| Formula | Symmetry | Method | Lattice constant a [Å] | Lattice constant b [Å] | Lattice constant c [Å] | Density [g/cm³] | Mean distance to the nearest neighbour [Å] | Β of the conventional cell [°] |
|---|---|---|---|---|---|---|---|---|
| MgZn2O3 | Cm | LDA | 16.68 | 3.222 | 5.116 | 4.906 | 1.949 | 90.00 |